Simulation summary

Task: estimate the DFT-r2SCAN result for Cd2Ru3O8 (space group C2/m) (remark: doubtful).
Answer: mean atomic volume 12 A^3/atom